Simulation summary

[vdW-DF2] spinel Ni2GeO4: theoretical maximum bandgap in the neighbourhood of the Fermi energy = 0.757 eV, theoretical electronic gap between occupied and empty levels = 0.757 eV
[r2SCAN+D3(BJ)] CaSb2F12 (C2), neutral O interstitial, 45-atom cell, from the pure elements: energy of formation = 2.5 eV
[PET-OMAD-S (machine-learned potential)] Hg2AlIn7Sb8Te2 (Pm): polycrystalline shear modulus in the Voigt-Reuss-Hill approximation = 19.24 GPa, aggregate Young's modulus Y (VRH) = 50.00 GPa, Γ-point frequency of the computational cell's topmost phonon branch = 290.0 cm^-1, energy relative to the composition-weighted average of HgIn4Sb4Te and HgAl4Sb4Te in their R3m forms = 4.397 meV atom⁻¹, polycrystalline Poisson's ratio ν (Hill average) = 0.299, isotropic aggregate V_P = 3.345 km/s
[r2SCAN+D3(BJ)] InGaF6 (R-3): theoretical maximum bandgap in the neighbourhood of the Fermi energy = 5.559 eV, theoretical electronic gap between occupied and empty levels = 5.559 eV
[HISS] AgCd2AlSe4 (I-42m), (1 0 0) facet, 12.0 Å thick film: theoretical bandgap = 2.2 eV
[BEEF-vdW] chalcopyrite CuInSe2 (I-42d), Pd at the In position (PdIn), 1/8 substitution: theoretical electronic gap between occupied and empty levels = 0.000 eV
[LDA] Pd4Cu3As (I4/mmm), neutral Pd-on-Cu antisite defect (PdCu) (next to 1 As, 5 Cu and 8 Pd), 32-atom supercell: density of states within about 0.4 eV of the Fermi energy = 0.415 states/eV per atom
[rVV10] MgMn2Cl6 (C2/m), neutral missing Cl atom (VCl) (next to 1 Mg and 2 Mn), 36-atom supercell (remark: not the ground state): net μ_spin per cell = 39 Bohr magnetons, largest local magnetic moment (spin contribution) = 4.424 Bohr magnetons